{"formula": "Si–Ge bond cleavage in Si(GeH3)(OH)2-GeH3 (a cluster model of SiGe) by HF2⁻ in aqueous solution", "case": "2 further explicit waters, etchant at 1 mol/L, associative path", "xc": "ωB97M-V/SMD//B3LYP-D4", "remark": "this method missed its lab check", "G_rel of the reactant complex (RC) at 25 °C, with the infinitely separated reactants set to zero [kJ mol⁻¹]": 15.5, "G(TS1) − G(separated reactants) for Si–F formation at 25 °C [kJ mol⁻¹]": 46.6, "relative Gibbs energy of intermediate 1 (adduct, 25 °C, separated reactants = 0) [kJ mol⁻¹]": 28.1, "free energy of the second transition state (Si–Ge bond breaking) relative to the isolated reactants at 25 °C [kJ mol⁻¹]": 35.8, "free energy of intermediate 2, with the bond cleaved and a new group on the centre, relative to the isolated reactants at 25 °C [kJ mol⁻¹]": 12.0, "G_rel of the 3rd TS (3 H transfers, T = 25 °C, separated reactants as reference) [kJ mol⁻¹]": 22.7}
{"formula": "polar o-Hf0.75Zr0.25O2 with 12.5% of the cations replaced by Y and 3.12% of the O sites left vacant as compensation", "case": "stress-free, one quasi-random Hf21Zr7Y4O62 cell, single domain, axis 1 the long one and 3 along the polarization as counted from fluorite", "xc": "DFT-HSE06", "remark": "not checked against measurements", "piezoelectric coefficient d33 [pm/V]": -0.5, "piezoelectric coefficient d31 [pm/V]": 0.6, "piezoelectric coefficient d32 [pm/V]": -2.5, "piezoelectric coefficient d15 [pm/V]": 2.3, "piezoelectric coefficient d24 [pm/V]": 7.9, "effective piezoelectric coefficient d33,f of a clamped film along c [pm/V]": -1.16}
{"formula": "cubic ordered Ga0.25Al0.75P", "sg": "P-43m, #215", "case": "gallium-site vanadium, an ordered alloy", "xc": "DFT-HSE06", "remark": "this method missed its lab check", "highest thermodynamically stable charge state [e]": 0.00, "lowest stable defect charge state [e]": -1}
{"formula": "orthorhombic Ni2Si", "sg": "Pnma, #62", "case": "niobium diffusing by the vacancy mechanism, on Ni's site, paired with a vacancy of Ni, axes b < a < c", "xc": "DFT-r2SCAN", "remark": "not checked against measurements; activation energies built on it missed their lab check", "migration energy along [010] [eV]": 1.85, "upper bound on the barrier to 3D long-range migration, Em [eV]": 2.13, "energy of the highest solute–vacancy exchange transition state above the lowest-energy solute–vacancy pair [eV]": 1.28}